We ran PBEsol on calcium magnesium titanium oxide (CaMgTi2O6) (R3) and found that its formation enthalpy is -3.14 eV atom⁻¹. We ran HSE12s on HfNb3AuIn (P1) and found that its average volume per atom is 18.9 Å^3/atom. When In2Ga4AsP3Sb2 (C2) is calculated with HISS, the average volume per atom is 24.7 Å^3/atom. When Ge4F4IBr3 (Cm) is calculated with HSE06, the computed band gap is 3.50 eV.